[transition-state theory on r2SCAN+rVV10 with PBEsol's prefactor] Rh monomer at a step with a close-packed edge row on Rh(100) (remark: this method missed its lab check on barriers; the program warned about an electronic state; the slab's magnetism may be an artefact): on-terrace surface-diffusion hopping rate per path at 25 °C = 0.00010 s⁻¹, on-terrace surface-diffusion hopping rate per path at 100 °C = 0.20 s⁻¹, on-terrace surface-diffusion hopping rate per path at 250 °C = 1200 s⁻¹, on-terrace surface-diffusion hopping rate per path at 400 °C = 140000 s⁻¹
[transition-state theory on r2SCAN+rVV10] a single Cu adatom at a B step (with a triangular microfacet), with Ni in every second site of its edge, of Cu(111) (remark: this method missed its lab check on barriers; the added element's arrangement is assumed; only a scale, as the barrier is under 3 kT): on-terrace surface-diffusion hopping rate per path at 25 °C = 1.3e+11 s⁻¹, on-terrace surface-diffusion hopping rate per path at 100 °C = 2.2e+11 s⁻¹, on-terrace surface-diffusion hopping rate per path at 250 °C = 4.1e+11 s⁻¹, on-terrace surface-diffusion hopping rate per path at 400 °C = 5.8e+11 s⁻¹